the gas-phase dissociative ionization e⁻ + Me2O → OCH3 + CH3⁺ + 2 e⁻ (parent molecule: dimethyl ether) was studied in r2SCAN-D4//ωB97X-D3(BJ), where its thermochemical threshold energy at 0 K equals 13.29 eV.